When monoclinic (P21/c) Hf0.5Zr0.5O2 with Te on 6.25% of the cation sites (stress-free, one quasi-random Hf15Zr15Te2O64 cell) is calculated with PBEsol (remark: not checked against measurements), the tr(ε_∞)/3 is 5.28.

We ran HSE06 ΔSCF on r2SCAN+rVV10 geometries on a surface Al atom (bonded to 4 O, and to F of the adsorbate; 1.5 Å below the adsorbate-free surface's top heavy atom) beside reacted SF4 (split into F2OS (with O from the slab, with no bond to the surface), HF (with H from the slab, with no bond to the surface) and F (on Al)) on Al2O3 (amorphous, 7.2 surface OH per nm²) (θ = 0.90 nm⁻²) (remark: its lab check passed, but had no case like this; one small patch, and a learned potential made the glass; the surface is metastable, as it has a lower form; its calibration, in a metal, may not carry over; other products may be lower) and found that its Al 2p3/2 core-level binding energy (CLBE, from the surface's pre-adsorption vacuum level, aligned to one measured peak) is 79.83 eV.